First-principles data

tetragonal CuLa2Sb4 (P-4m2); r2SCAN+rVV10; interband ε_2 at 0.5 eV: 32; interband ε_2 at 0.75 eV: 21; interband ε_2 at 1 eV: 22; interband ε_2 at 1.25 eV: 12; interband ε_2 at 1.5 eV: 8.1; interband ε_2 at 2 eV: 9.3